DFT results

Compound & Space group & Functional & Result \\
\hline
La3ZnAl2 & P-3m1 & DFT-r2SCAN & shortest La–Al distance 3.27 angstrom; shortest La–Zn distance 3.28 angstrom \\
monoclinic Mn$_{2}$Pd$_{2}$PtAu$_{2}$ & No. 12 & DFT-r2SCAN & shortest Mn–Pd distance 2.67 angstrom; distance between nearest gold atoms 2.75 angstrom; shortest Mn–Pt distance 2.75 angstrom \\
tetragonal NH$_{4}$AlBr$_{4}$ & No. 88 & r2SCAN+rVV10 & shortest N–H distance 1.03 angstrom; shortest Al–Br distance 2.31 angstrom \\
K2TlGaBr4 & P2/m & r2SCAN+rVV10 & shortest Ga–Br distance 3.20 angstrom; shortest K–Br distance 3.21 angstrom; shortest Tl–Br distance 3.28 angstrom \\
cubic Y$_{4}$Pd$_{12}$Ga & No. 229 & DFT-r2SCAN & shortest Pd–Ga distance 2.40 angstrom; distance between nearest palladium atoms 2.76 angstrom; shortest Y–Pd distance 2.97 angstrom \\
monoclinic RbKRuBr$_{6}$ & No. 5 & r2SCAN+rVV10 & shortest Ru–Br distance 2.49 angstrom; shortest K–Br distance 3.22 angstrom; shortest Rb–Br distance 3.30 angstrom \\
Na3As & P63cm & DFT-r2SCAN & shortest Na–As distance 2.91 angstrom \\
cubic Rb$_{3}$Ca$_{4}$F$_{12}$ & No. 204 & DFT-r2SCAN & shortest Ca–F distance 2.24 angstrom; shortest Rb–F distance 3.01 angstrom \\
monoclinic Ru$_{5}$Pt$_{7}$ & No. 8 & DFT-r2SCAN & shortest Ru–Pt distance 2.61 angstrom; distance between nearest ruthenium atoms 2.61 angstrom; distance between nearest platinum atoms 2.70 angstrom \\
monoclinic Ba$_{2}$Sr$_{3}$Ga$_{2}$ & No. 12 & DFT-r2SCAN & shortest Sr–Ga distance 3.32 angstrom; shortest Ba–Ga distance 3.37 angstrom \\
LaAgO3 & Pbcm & DFT-r2SCAN & shortest Ag–O distance 1.98 angstrom; shortest La–O distance 2.43 angstrom \\
CsAlSnF6 & Cm & DFT-r2SCAN & shortest Al–F distance 1.74 angstrom; shortest Sn–F distance 2.22 angstrom; shortest Cs–F distance 2.98 angstrom \\
orthorhombic Sc$_{6}$AsS$_{4}$ & No. 63 & DFT-r2SCAN & shortest Sc–S distance 2.48 angstrom; shortest Sc–As distance 2.69 angstrom \\
BaMnCm2S5 & I4/mcm & DFT-r2SCAN & shortest Mn–S distance 2.33 angstrom; nearest-neighbour distance d(Cm–S) 2.74 angstrom; shortest Ba–S distance 3.38 angstrom \\
orthorhombic Zr$_{2}$Rh$_{3}$Ir$_{3}$ & No. 47 & DFT-r2SCAN & distance between nearest iridium atoms 2.78 angstrom; shortest Zr–Rh distance 2.78 angstrom; shortest Rh–Ir distance 2.79 angstrom \\
monoclinic PtZnGa & No. 8 & DFT-r2SCAN & shortest Pt–Ga distance 2.53 angstrom; shortest Pt–Zn distance 2.53 angstrom \\
hexagonal Pd$_{6}$Sn$_{2}$As & No. 189 & DFT-r2SCAN & shortest Pd–As distance 2.52 angstrom; shortest Pd–Sn distance 2.65 angstrom \\
Sc5Pt4Al & P4/mmm & DFT-r2SCAN & shortest Sc–Pt distance 2.79 angstrom; shortest Sc–Al distance 2.93 angstrom \\
Ta3NiB7 & Cmcm & DFT-r2SCAN & distance between nearest boron atoms 1.68 angstrom; shortest Ni–B distance 2.16 angstrom; shortest Ta–B distance 2.36 angstrom \\
orthorhombic NbCuSn & No. 62 & DFT-r2SCAN & shortest Cu–Sn distance 2.49 angstrom; shortest Nb–Cu distance 2.79 angstrom \\
triclinic MnTiNbSe$_{4}$ & No. 1 & DFT-r2SCAN & shortest Ti–Se distance 2.52 angstrom; shortest Nb–Se distance 2.54 angstrom; shortest Mn–Se distance 2.60 angstrom \\
trigonal Sc$_{2}$PdAl$_{6}$ & No. 164 & DFT-r2SCAN & shortest Pd–Al distance 2.50 angstrom; shortest Sc–Al distance 3.01 angstrom \\
monoclinic KNb$_{13}$O$_{33}$ & No. 12 & DFT-r2SCAN & shortest Nb–O distance 1.77 angstrom; shortest K–O distance 2.65 angstrom \\
tetragonal Ti$_{5}$Si$_{2}$Te & No. 140 & DFT-r2SCAN & distance between nearest silicon atoms 2.45 angstrom; shortest Ti–Si distance 2.57 angstrom; shortest Ti–Te distance 2.78 angstrom \\